Simulation summary

Sr2Rh in Pnma by r2SCAN meta-GGA → width of hyperbolic range 0.00 eV, mean interband ε2 from 800 to 2500 nm 18
SrPd4As3 in No. 123 by r2SCAN meta-GGA → width of hyperbolic range 0.00 eV, mean interband ε2 from 800 to 2500 nm 23
La2Ag2In3 in No. 12 by r2SCAN meta-GGA → width of hyperbolic range 0.00 eV, mean interband ε2 from 800 to 2500 nm 39
Ni5Cu in No. 123 by r2SCAN meta-GGA → width of hyperbolic range 0.00 eV, mean interband ε2 from 800 to 2500 nm 36
CaAlSi2 in P-3m1 by r2SCAN meta-GGA → width of hyperbolic range 0.21 eV, mean interband ε2 from 800 to 2500 nm 6.3
Y5CS5 in No. 12 by r2SCAN meta-GGA → width of hyperbolic range 0.01 eV, mean interband ε2 from 800 to 2500 nm 1.3
La5PdGe2 in Pbam by r2SCAN meta-GGA → width of hyperbolic range 0.00 eV, mean interband ε2 from 800 to 2500 nm 35
Ba2ScPt7As3 in No. 119 by r2SCAN meta-GGA → width of hyperbolic range 0.00 eV, mean interband ε2 from 800 to 2500 nm 34